DFT results

Formula; Symmetry; System; Method; Remark; Result
zinc-blende ZnS; -; substitutional B on the S site; DFT-HSE06; this charge state isn't settled; "closest boron–sulfur distance, charge state +3 1.85 Å; B dopant offset from the lattice site at q = +3 2.30 Å; closest boron–zinc distance, charge state 0 2.21 Å; B dopant offset from the lattice site at q = 0 0.01 Å; closest boron–zinc distance, charge state -1 2.05 Å; B dopant offset from the lattice site at q = -1 0.09 Å"
ordered GeSe0.25S0.75; P-1; B interstitial defect, alloy with ordered site occupancies; DD-RSH-CAM; this charge state isn't settled; "closest boron–sulfur distance, charge state +3 1.91 Å; closest boron–sulfur distance, charge state +1 1.90 Å; closest boron–sulfur distance, charge state -1 1.91 Å; closest boron–sulfur distance, charge state -2 1.80 Å; closest boron–sulfur distance, charge state -3 1.82 Å"